Computed values

## HoRh2 [Fd-3m]
rev-vdW-DF2 results
formation energy: -0.77 eV per atom

## pyrochlore O7Sn2Ta2
vdW-DF3-opt2 results
formation energy: -2.40 eV per atom